Calculated properties

Calculations on AlN (space group F-43m) (-2% uniaxial strain along [110]) with HSE06 yield a theoretical bandgap of 4.43 eV. Experimentally, unstrained AlN (zincblende, F-43m) has a band gap of 5.34 eV.